Calculated properties

With HSE06, we obtain for oxygen-vacancy–nitrogen complex near the interface of an amorphous SiO2 film on amorphous InGaZnO4 (depth in a-InGaZnO4 = 3.3 Å, relative to interface 1) (remark: one site in one model; the glass itself may hold the carrier; the passivant doesn't stay bonded at the defect; includes a wider rearrangement of the stack; an unsure charge correction; its depth differs with its charge; this method missed its lab check) a +4/+1 CTL referenced to the VBM of amorphous InGaZnO4 of 2.09 eV.